BiCoO₂S (space group P4mm, No. 99) / DFT (PBE) (remark: doubtful) / cell volume per atom: 15.1 Å3/atom
Ge₂Sb₂SeTe₄ (space group Cm, No. 8), under biaxial strain of -1.5% in the (010) plane / DFT (PBEsol) / longest Sb–neighbour distance in the first coordination sphere: 3.145 Å / out-of-plane strain ε⊥ for the (010) orientation: 0.133 %
MoAsI (space group R3m, No. 160), +1% axial strain in the [1-100] direction / PBE+D3(BJ) / lattice parameter along the a axis: 3.428 Å / lattice parameter c: 19.01 Å / mass per unit volume: 7.714 g/cc / average distance from each atom to its closest neighbor: 2.621 Å / smallest first-neighbour distance of arsenic: 2.553 Å / longest As–neighbour distance in the first coordination sphere: 2.559 Å
MgZn₄S₅ (space group R3m, No. 160) / mBJ / me*: 0.28 m_e